- Sr15HgSn8O32 (Pm), (010) surface: r2SCAN surface energy σ 1.00 J m⁻²
- TiSi2O6 (C2/c), ion: Cu, by: interstitial, directions: 1: r2SCAN (on a learned potential's structures, which DFT didn't relax again where its forces were small, with any size correction from that potential's own relaxations) interstitial Cu migration barrier along the lowest-energy path 0.88 eV